Calculated properties

formula  symmetry  case  theory  remark  result
indium zinc oxide (amorphous, 2 In per 1 Zn)  -  O atom (bonded to 2 In and 2 Zn; 3.48 Å from the defect) at two interstitial H from a split H2 (charge 0; as one H on metal and a hydroxyl; the metals nearest to either H are Zn at 1.7 Å, In at 2.1 Å, In at 2.6 Å, In at 2.8 Å and In at 2.9 Å)  HSE06 on r2SCAN geometries  such values missed their lab check; a learned potential made the glass  ¹⁷O C_Q 3.46 MHz
bare β-Si3N4(0001)  -  Cl atom (bonded to Si of the surface; one of 2 alike) of reacted Si2Cl6 (split into Cl4Si2 (on N and Si) and 2 × Cl (on Si)), coverage 0.67 per nm²  PBEsol ΔSCF on r2SCAN+rVV10 geometries  its lab check passed, but had no case like this; the surface is metastable, as it has a lower form; other products may be lower  Cl 2p3/2 core-level binding energy (CLBE, from the surface's pre-adsorption vacuum level, aligned to one measured peak) 204.86 eV
Si0.5Ge0.5(100)-(2×1):Cl with one Cl per dimer atom  -  surface Si atom (bonded to Si and 2 Ge, and to O of the adsorbate; 2.1 Å below the adsorbate-free surface's top heavy atom) beside reacted MoO2Cl2 (turned into Cl3MoO2 (with Cl from the slab, on Si)), adsorbed at a surface density of 0.82 × 10¹⁴ per cm²  r2SCAN ΔSCF on r2SCAN+rVV10 geometries  its lab check passed, but had no case like this; one random arrangement of the alloy; other products may be lower  Si 2p3/2 core-level binding energy (CLBE, from the surface's pre-adsorption vacuum level, aligned to one measured peak) 106.05 eV; binding energy offset of the silicon 2p3/2 photoemission peak from the substrate's own peak 0.74 eV; initial-state Si 2p3/2 chemical shift referenced to the substrate signal 0.49 eV; final-state contribution to the Si 2p3/2 core-level shift relative to the substrate peak 0.25 eV
2H-aluminium nitride  -  V_N–Mg_Al pair, charge +1, spin 1/2, about Cs symmetry, nucleus: Al with 4 N at 1.84 to 1.90 Å, 3.16 Å from the atom with the most spin  PBEsol on HSE06 geometries  the isotropic part lacks core polarization  ²⁷Al isotropic hyperfine coupling constant 7.11 MHz; ²⁷Al dipolar hyperfine coupling b (A_∥ = a_iso + 2b) 0.43 MHz
bare Pt(111)  -  Zn atom (bonded to 3 Pt of the surface) of the adsorbed product of the step ZnEt* → Zn* + Et* (earlier: ZnEt2 dissociates at its bond to Et), coverage 0.94 per nm²  RPBE ΔSCF on r2SCAN+rVV10 geometries  its lab check passed, but had no case like this; the program warned about the relaxation's electronic state; its calibration, in a metal, may not carry over; the product may have lower forms  Zn 2p3/2 core-level binding energy (CLBE, Fermi-level reference, aligned to one measured peak) 1020.92 eV
adsorbed BHI2 on Mo(111)  -  -  detailed balance with unit sticking on optB88-vdW//rev-vdW-DF2  the same calculation in rev-vdW-DF2 missed its lab check on binding energies; some starts fell apart, so it may be short-lived  log10 of the thermal desorption rate constant k_des in s⁻¹ at 200 °C 4.0; log10 of the thermal desorption rate constant k_des in s⁻¹ at 300 °C 6.1; log10 of the thermal desorption rate constant k_des in s⁻¹ at 400 °C 7.5
single Zr adatom at a close-packed step on vicinal Ir(100)  -  -  transition-state theory on RPBE with r2SCAN+rVV10's prefactor  the same calculation in r2SCAN+rVV10 missed its lab check on barriers  k_terrace per path for hopping (T = 25 °C) 0.00022 s⁻¹; k_terrace per path for hopping (T = 100 °C) 0.38 s⁻¹; k_terrace per path for hopping (T = 250 °C) 1800 s⁻¹; k_terrace per path for hopping (T = 400 °C) 200000 s⁻¹
cobalt interstitial in amorphous MgSiO3  -  q = +1 e, averaged over the simulation cells  HSE06 on r2SCAN geometries  not checked against measurements; a learned potential made the glass  overall barrier to travel 10 Å from the most stable position 1.73 eV
hydroxylated α-cristobalite SiO2(101) (single silanols, 4.9 OH/nm²)  -  band of the O-H stretch of weakly hydrogen-bonded OH bonded to Si (one mode per cell) at the reacting site after the step O-HfI3* + H → O-HfI2* + HI (earlier: HfI4 binds at O-H and loses I as HI), simulation cell of 1.6 nm²  r2SCAN+rVV10  not checked against measurements; the product may have lower forms  out-of-plane IR intensity per cell 160 km/mol
MoO2Cl2/N(CH3)2-covered tetragonal MoSi2(112) (Si-terminated, 4.0 N(CH3)2/nm²)  -  A = 1.24 nm²  RPBE//rev-vdW-DF2  the same calculation in rev-vdW-DF2 missed its lab check on clean surfaces; the surface itself rearranges; it may split as it lands  adsorption energy (negative values indicate binding) -0.11 eV
low-density amorphous InGaZnO4 (4.75 g/cm³)  -  O atom (bonded to 2 In, 1 Ga and 1 Zn; 3.80 Å from the defect) at an O vacancy with one H 4.3 Å away (charge +1; as H on metal; the missing O was bonded to 2 In and 1 Ga; the metals nearest to the vacant site are Ga at 1.9 Å, In at 2.4 Å, In at 2.9 Å, Zn at 3.3 Å and Zn at 4.0 Å)  r2SCAN  not checked against measurements; a learned potential made the glass; without the cell's charged background, about 0.2 eV higher per unit of positive charge; with the core hole its sign may differ  O 1s XPS binding energy shift (initial-state approximation) referenced to the mean of all O sites in the defect-free film 0.86 eV; initial-state chemical shift of the O 1s XPS binding energy from the same atom's defect-free value 0.14 eV
dissociative step Si2H6* → 2 SiH3* on the Si-terminated NiSi2(111) slab precovered to 15.6 Ni nm⁻²  -  A = 1.15 nm²  r2SCAN+rVV10//rev-vdW-DF2  the same calculation in rev-vdW-DF2 missed its lab check on clean surfaces' barriers; the surface itself rearranges; it binds differently on the clean surface  TS energy shift, covered minus clean surface, gas-referenced -3.50 eV
bare amorphous Al2O3  -  F atom (in F5W; bonded to W; one of 3 alike) of reacted WF6 (split into F5W (on Al and O) and F (on Al)), coverage 0.90 per nm²  PBEsol ΔSCF on r2SCAN+rVV10 geometries  not checked against measurements; one small patch, and a learned potential made the glass; other products may be lower; less sure, as electrons probably drifted into a level that the hole pulls down  F 1s binding energy shift relative to F bonded to W in gas-phase WF6 -1.44 eV
F-terminated amorphous HfO2 (6.7 F nm⁻²)  -  surface Hf atom (bonded to 3 O and 3 F, and to F of the adsorbate; 2.7 Å below the adsorbate-free surface's top heavy atom) beside intact adsorbed XeF2, adsorbed at a surface density of 0.84 × 10¹⁴ per cm²  PBEsol ΔSCF on r2SCAN+rVV10 geometries  its lab check passed, but had no case like this; one small patch, and a learned potential made the glass; the surface is metastable, as it has a lower form; its calibration, in a metal, may not carry over; at best metastable, as a reacted form is lower; less sure for a transition metal in a compound  Hf 4f7/2 core-level binding energy (CLBE, from the surface's pre-adsorption vacuum level, aligned to one measured peak) 22.34 eV
amorphous In-Ga oxide (In:Ga = 1:2)  -  O atom (neighbours Ga at 1.87 Å (which has 5 O), Ga at 2.06 Å (5 O), In at 2.24 Å (5 O), In at 2.51 Å (6 O)), defect-free, quenched sample 5  LAK ΔSCF on r2SCAN geometries  not checked against measurements; a learned potential made the glass  O 1s binding energy relative to the average for oxygen in the defect-free film -0.25 eV
bixbyite diindium trioxide  Ia-3  V_In–F_O pair, In site with O coordination number 6 and average bond distance 2.19 Å, supercell moment 1 μB for charge -1, 0 μB for charge -2  HSE06  one charge is never the lowest (negative U); such energies were too low in their lab check  vertical photoionisation energy for electron release from charge state -2 1.93 eV
the W adatom on Si/W-terminated C11b WSi2(103)  -  ideal cut  r2SCAN + transition-state theory with r2SCAN vibrations  this method missed its lab check on pure metals' adatoms; its lowest form is W on Si's site plus Si adatom; a lower path may exist; may not be converged with the cell's size; this ideal face wouldn't be stable in equilibrium  lg D_defect (D in cm²/s, 300 °C, ⊥ [010]) -16.6; common logarithm of the surface mass-transport product δD (cm³/s) across [010] in stoichiometric material at 100 °C -55.6; common logarithm of the surface mass-transport product δD (cm³/s) across [010] in stoichiometric material at 300 °C -39.0; common logarithm of the surface mass-transport product δD (cm³/s) across [010] in stoichiometric material at 400 °C -34.4
elemental silicon  Fd-3m  (111) cleavage with Fe occupying interstitial sites on the fracture plane, Γ_Fe = 1.95 nm⁻² (1 per 4 primitive 2D cells), cell charge q = 0, cleaved between atomic planes spaced by 2.36 Å  r2SCAN  not checked against measurements; may depend on the slab's thickness; less certain, as the guest may lift the face's reconstruction  relative change in relaxed cleavage energy compared with the pristine crystal -8.1 %; Griffith work of fracture after relaxation (both fracture surfaces together) 2.78 J m⁻²
amorphous GeO2  -  reaction Ge-O + CH3OH → Ge-OCH3 + H-O of one molecule with one Ge-O bond, at one 1.74 Å bond picked as typical, with the attacked Ge bonded to 4 O, and the leaving O to 2 Ge at an angle of 126° to the bond  transition-state theory on r2SCAN+rVV10  not checked against measurements; a learned potential made the glass; other bonds change too; the highest of 2 saddles; no tunnelling or back reaction  common logarithm of the rate per bond in s⁻¹ at sorption equilibrium with 1 bar of gas at 400 °C -2.3; common logarithm of the rate per bond in s⁻¹ at sorption equilibrium with 1 bar of gas at 900 °C 0.4
SiCl2SiCl3 adsorbed on Si-terminated IrSi(011) (axes b < a < c) with 10.2 P per nm² adsorbed beforehand  -  A = 1.57 nm²  r2SCAN+rVV10//rev-vdW-DF2  the same calculation in rev-vdW-DF2 missed its lab check on clean surfaces; the surface itself rearranges; an adsorbed state may be short-lived  reaction energy to form it from the gases HCl, SiH4 and H2 -4.89 eV; ΔΔE_ads vs. clean surface (positive = weaker binding) 1.27 eV
pristine (110) face of NiAl  -  ordered monolayer of the alkyne C10H18 (R-C≡CH → RCC* + ½ H2, R = octyl)  optB88-vdW on rev-vdW-DF2 geometries  not checked against measurements; a small difference, which magnifies errors  ΔE_rxn per additional molecule for a coverage change from 3.46 to 4.33 nm⁻² (exothermic if negative) -2.8 eV
c-boron monoarsenide  -  C_As–C_As pair, charge 0, Cs symmetry, local vibrational mode: the 12th highest of 12 found about its light atoms, in a phonon gap  r2SCAN  the structure may be metastable in r2SCAN; further local modes may be missing  fraction of the mode's kinetic energy on a B atom 1.59 Å from the defect's C atom 0.45; fractional contribution to the mode's kinetic energy from the defect carbon atom whose nearest boron neighbour is closer 0.21; fractional contribution to the mode's kinetic energy from the defect carbon atom whose nearest boron neighbour is further away 0.06; fraction of the mode's kinetic energy on a B atom 1.81 Å from the defect's C atom 0.05; fraction of the mode's kinetic energy on a B atom 1.73 Å from the defect's C atom 0.02; θ from ⟨111⟩ of the mode eigenvector on the defect's C with the shorter nearest-neighbor B distance 14 degrees
Nb_n (n = 2) on O-precovered Ru(0001) (¼ ML O in hcp hollows, 2×2 periodicity)  -  most stable isomer identified, with any surface reaction  RPBE  the same calculation in r2SCAN+rVV10 missed its lab check; it reacts with the surface, and a lower structure may well be missing  energy gain per atom on clustering of isolated adatoms (positive if clustering is favourable) 0.67 eV; excess energy per atom relative to the bulk metal -1.55 eV; average binding energy per atom of the supported cluster, free-atom reference (positive = bound) 7.94 eV
HF attack on a Si(GeH3)3-OH cluster representing SiGe with Si–O bond rupture in aqueous medium  -  extra explicit waters: 3, etchant: 1 M, mechanism: associative  LC-ωPBE-D3(BJ)/SMD//B3LYP-D4  this method missed its lab check; in ωB97M-V/SMD it lies below a neighboring minimum, so is no barrier from that side  Gibbs energy change at 25 °C on going from the separated reactants to transition state 1 (Si-F formation accompanied by 2 H transfers) 61.0 kJ mol⁻¹